First-principles data

sodium in place of an tungsten atom in amorphous W4N, arithmetic mean over sites
functional: RPBE on r2SCAN geometries
remark: not checked against measurements; a learned potential made the glass
substitutional formation energy referenced to bulk Na and bulk W: 2.98 eV

non-crystalline InGaZnO4 formed by cooling at 270 kelvin per picosecond, O atom (bonded to 2 In and 2 Zn; 2.57 Å from the defect) at an O vacancy holding one H (charge -1; as H on metal; the missing O was bonded to 2 In, 1 Ga and 1 Zn; nearest metals Zn at 1.8 Å, In at 1.8 Å, Ga at 1.9 Å, In at 2.7 Å and Ga at 3.3 Å)
functional: HSE06 on r2SCAN geometries
remark: such values missed their lab check; a learned potential made the glass; it may ionize in a larger cell; metals trap two of the electrons, and in HSE06 such forms are almost never as stable as charge +1; includes a lasting rearrangement of the glass
¹⁷O NMR quadrupolar coupling parameter C_Q: 4.99 MHz